DFT-r2SCAN predicts that AgAuCd₂ in Fm3̄m, No. 225 has a calculated band-gap energy of 0.00 eV.